| Compound | Symmetry | Case | Method | Remark | Formation enthalpy [eV] |
|---|---|---|---|---|---|
| PtGe2 | P-1, #2 | neutral antisite Pt on the Ge sublattice (Pt_Ge) (site 1 of 2), supercell of 36 atoms, under germanium-rich conditions | DFT (PBEsol) | - | 2.2 |
| Mg4CdZnSe6 | P2/m, #10 | neutral Se vacancy (V_Se) (site 4 of 4), 24-atom cell, μi = μi(pure element) | PET-MAD-S 1.6 (machine-learned potential) | - | 4.0 |
| CoPt3Cu2 | Pmm2 | neutral Co vacancy, 36-atom cell, from the pure elements | r2SCAN meta-GGA | - | 0.9 |
| La2Ru2Zn | C2/m, #12 | neutral antisite La on the Ru sublattice (La_Ru), 30-atom cell, μi = μi(pure element) | DFT (PBEsol) | - | 1.0 |
| ordered ZrSnS3.5Se0.5 | Pm, #6 | neutral S vacancy (V_S) (site 5 of 5), 24-atom cell, μi = μi(pure element) | r²SCAN+D3(BJ) | - | 1.7 |
| SrAuP | Pmmm, #47 | neutral antisite Au on the P sublattice (Au_P), 24-atom cell, μi = μi(pure element) | WC | doubtful: it includes the strain energy of another functional's geometry | 0.9 |
| In4Ga2AlP7 | Cm, #8 | neutral antisite Al on the P sublattice (Al_P) (site 3 of 7), 42-atom cell, μi = μi(pure element) | DFT (PBEsol) | doubtful | 2.8 |
| ZrNi5Al4 | P4/mmm, #123 | neutral Zr vacancy (V_Zr), 40-atom cell, μi = μi(pure element) | DFT-LDA | doubtful: it includes the strain energy of another functional's geometry | 2.9 |
| Zr4AlC2Sb | P-6m2, #187 | neutral antisite Al on the Sb sublattice (Al_Sb), 32-atom cell, μi = μi(pure element) | BEEF-vdW | doubtful: it includes the strain energy of another functional's geometry | 0.0 |
| Mo3Ir2Cu3 | R32, #155 | neutral Cu vacancy (V_Cu), 32-atom cell, μi = μi(pure element) | SOGGA | doubtful: it includes the strain energy of another functional's geometry | 1.3 |
| Y2SnN | R-3m, #166 | neutral N vacancy (V_N), 28-atom cell, μi = μi(pure element) | DFT (PBEsol) | - | 4.6 |
| Zr6C5 | C2/m | neutral C vacancy (site 1 of 3), 33-atom cell, C-rich | HSE06 hybrid DFT | doubtful: it includes the strain energy of another functional's geometry | 2.5 |
| ordered LiSn0.5Ge0.5S2 | Cm, #8 | neutral S vacancy (V_S) (site 1 of 3), 32-atom cell, μi = μi(pure element) | r²SCAN+SOC | doubtful: it includes the strain energy of another functional's geometry | 2.1 |
| ordered InTe0.5Se0.5 | R-3m, #166 | neutral antisite Se on the Te sublattice (Se_Te), 28-atom cell, μi = μi(pure element) | PBEsol+D3(BJ) | doubtful: it includes the strain energy of another functional's geometry | -0.1 |
| ZrPd14Sn | P4/mmm, #123 | neutral Pd vacancy (V_Pd) (site 3 of 5), 32-atom cell, μi = μi(pure element) | DFT (PBEsol) | - | 1.8 |
| CsFeCl4 | Pnma, #62 | neutral Fe vacancy (V_Fe), 24-atom cell, μi = μi(pure element) | PET-OMat-S (machine-learned potential) | - | 4.5 |